Simulation summary

Within ωB97M-V/SMD//B3LYP-D4, the first intermediate in the aqueous cleavage of the Ti-N bond of Ti(OH)3-NH2 (a cluster model of the oxidised surface of a nitride of Ti) by HCl (3 further explicit waters, etchant at 1 mol/L, its parts already together, a path on which the metal first binds the new group; at this point: with the bond whole and a new group other than water on the metal) is found to have a Ti–N(leaving group) Wiberg bond index of 0.92, an IAO atomic charge at the Ti centre of 1.31 e, an IAO partial charge of the leaving nitrogen atom of -0.92 e and a Ti-Cl Wiberg bond order (new bond) of 0.64. Within GGA-PBEsol, the band of the symmetric N-H stretch of weakly hydrogen-bonded NH2 bonded to Si (5 modes per cell) at the reacting site before the step N-H* + Hf(NEtMe)4 → N-Hf(NEtMe)3* + HNEtMe on β-Si3N4(0001) covered with NH2 (6.0 nm⁻²) and NH (6.0 nm⁻²) (in-plane cell area of 1.5 nm²) (remark: not checked against measurements) is found to have an infrared intensity per cell for polarization perpendicular to the surface of 10 km/mol. the gas-phase dissociation TaO(OMe)3⁻ → Ta(OMe)3⁻ + O was studied in ωB97M-V//ωB97X-D3(BJ) (remark: not checked against measurements; the ion is at best metastable), where its dissociation energy at 0 K equals 7.94 eV. Si (space group Fd-3m) (under hydrostatic tension) was studied in r²SCAN, where its stress under hydrostatic tension at 12% mean linear strain equals 15.4 GPa, its stress under hydrostatic tension at 14% mean linear strain equals 15.6 GPa, its stress under hydrostatic tension at 16% mean linear strain equals 15.5 GPa and its stress under hydrostatic tension at 18% mean linear strain equals 15.2 GPa. initially bare Ru(0001), after adsorbing 1.3 H per nm² (0.76 nm² cell) was studied in r2SCAN+rVV10 (remark: from a provisional projection), where its mean ICOHP of the intact Ru–Ru back bonds before modification, for surface Ru bonded to 1 H of the added atoms equals -1.57 eV and its final-state average ICOHP of the unbroken back bonds to Ru of surface Ru atoms having 1 added H neighbours equals -1.49 eV. the unimolecular decomposition of ReO2Cl3(g) to ReOCl3(g) and O(g) was studied in r2SCAN-D4//ωB97X-D3(BJ) (remark: not checked against measurements), where its bond strength (BDE, 0 K) equals 4.93 eV. an extra La atom in amorphous sp²-bonded BN (Fermi level at mid-gap) was studied in r2SCAN+rVV10 on r2SCAN geometries (remark: not checked against measurements; the glass is a bond-switching model), where its equilibrium charge state equals 1 e. Within HSE06 + transition-state theory with r2SCAN prefactors, missing oxygen atom in amorphous Ga-Zn oxide with an Ga-to-Zn atomic ratio of 1:2 (sample #1, 156 atoms) (remark: a learned potential made the glass; not checked against measurements) is found to have a log10 of the defect diffusivity in cm²/s, charge +2, 100 °C of -20.9, a log10 of the defect diffusivity in cm²/s, charge +2, 200 °C of -16.7, a log10 of the defect diffusivity in cm²/s, charge +2, 300 °C of -14.1 and a log10 of the defect diffusivity in cm²/s, charge +2, 400 °C of -12.2. Within r²SCAN, a Zn atom (neighbours O at 1.86, 1.93, 1.97 and 2.24 Å; nearest metal Zn at 2.99 Å; 4.04 Å from the defect) at interstitial H (charge 0; as H on metal; nearest metals Zn at 1.8 Å, Zn at 2.3 Å, Zn at 2.3 Å, Ga at 2.3 Å and Ga at 2.5 Å) in amorphous In-Ga-Zn-O (In:Ga:Zn = 4:1:1) (remark: a learned potential made the glass; the structure isn't a minimum in HSE06; this form is never the stable one in HSE06) is found to have a s-projected atomic spin population (PAW sphere) of -0.001 electrons, a p contribution to the atom's net spin in its projector augmented-wave (PAW) sphere of 0.004 electrons and a spin-up minus spin-down d occupation in the atom's PAW sphere of 0.009 electrons. The reaction O-Si(OEt)3* + H2O → O-Si(OH)(OEt)2* + EtOH (co-reactant's ligand exchange; following O-H* + Si(OEt)4 → O-Si(OEt)3* + EtOH; the grafted Si is bonded to one O of the surface) on amorphous InGaZnO4 with 6.9 OH/nm² (A = 1.16 nm² per surface cell) was studied in rev-vdW-DF2//r2SCAN+rVV10 (remark: r2SCAN+rVV10 missed its lab check on barriers; one patch of a glass that a learned potential made; the barrier may be largely the molecule's release from another site), where its activation barrier from the adsorbed state equals 1.28 eV, its saddle-point energy relative to the separated reactants equals 0.45 eV and its reverse barrier from the adsorbed products equals 0.95 eV. The band of the O-H stretch of OH bonded to two Al (the lower in wavenumber of 2 such; 4 modes per cell) at the reacting site before the step O-H* + HfI4 → O-HfI3* + HI on hydroxylated (0001) surface of α-Al2O3 at a bridging OH coverage of 15.3 nm⁻² (in-plane cell area of 1.4 nm²) was studied in rev-vdW-DF2, where its average length of the stretching bonds equals 0.972 Å. Within HISS, a pair made of H in an interstitial position and C substituting for O in quartz (SiO2) (space group P3_221) (spin-polarized, total moment 0 μB at charge state +1 and 1 μB at charge state 0) (remark: such values missed their lab check) is found to have a free-to-bound emission linewidth at 0 K (electron capture in charge state +1) of 0.68 eV and a luminescence band width at 0 K for capture of a hole by the defect with charge 0 of 0.66 eV.